compound & space group & system & functional & remark & atomic volume change ΔΩ/Ω$_0$ [%] \\
\hline
bcc lithium & - & substitutional silver impurity, 1 out of 54 & DFT (r2SCAN) & - & -2.153 \\
trigonal In$_2$AlP$_2$As & No. 156 & phosphorus-site sulfur (next to 1 Al and 3 In), 1 out of 8 & DFT (PBE) & doubtful & 1.232 \\
Mo3CrN4 & P-3m1 & V substituting for Cr, 1 in 4 & DFT (PBE) & doubtful & 0.377 \\
trigonal HfOTe & No. 156 & oxygen-site nitrogen, x_N = 25% & DFT (r2SCAN) & doubtful & 2.883 \\
Li3NbS4 & P-43m & Cl substituting for S, 1 in 16 & DFT (r2SCAN) & doubtful & -0.306 \\
orthorhombic Ge$_2$SiN$_4$ & No. 74 & germanium-site antimony (6-fold site), 1 out of 8 & DFT (PBEsol) & doubtful & 3.777 \\
Zr2TiN3 & P-3m1 & F substituting for N (next to 3 Ti and 3 Zr), 16.7% F & DFT (PBEsol) & doubtful & 14.74 \\
face-centered cubic cobalt & - & substitutional ruthenium impurity, x_Ru = 12.5% & DFT (PBE) & doubtful & 4.508 \\
tetragonal ordered W$_{0.75}$Mo$_{0.25}$O$_3$ & No. 75 & oxygen-site fluorine (site 4 of 6), x_F = 8.33% & DFT (PBEsol) & doubtful & 2.895 \\
cubic CsSbO$_3$ & No. 221 & antimony-site tungsten, 1 out of 8 & DFT (r2SCAN) & doubtful: two programs disagree under PBEsol & 1.239 \\
Cs2AgInCl6 double perovskite & Fm-3m & Se substituting for Cl, 16.7% Se & DFT (PBE) & doubtful & 3.684 \\
trigonal ordered CuIn$_{0.5}$Ga$_{0.5}$O$_2$ & No. 164 & gallium-site tin, 1 out of 4 & DFT (PBE) & doubtful & 3.808 \\
cubic MnCoSn$_2$ & No. 225 & tin-site lead, x_Pb = 25% & DFT (PBEsol) & not the ground state; doubtful & 6.727 \\
alpha-SnS & Pnma & In substituting for Sn, 25% In & rev-vdW-DF2 & doubtful & -3.090 \\
orthorhombic HFeO$_2$ & No. 31 & iron-site gallium, 1 out of 8 & DFT (PBEsol) & doubtful & 1.770 \\
monoclinic HfWO$_5$ & No. 6 & oxygen-site chlorine (site 5 of 5), 1 out of 20 & DFT (r2SCAN) & doubtful & 4.047 \\
hexagonal Ta$_2$VN$_3$ & No. 174 & tantalum-site hafnium (6-fold site), x_Hf = 25% & DFT (r2SCAN) & doubtful & 1.577 \\
PbTi2SnO6 & P4mm & F substituting for O (1-fold site), 16.7% F & DFT (r2SCAN) & doubtful & -0.169 \\
stishovite (silica) & - & oxygen-site fluorine, x_F = 25% & DFT (PBE) & doubtful & 61.21 \\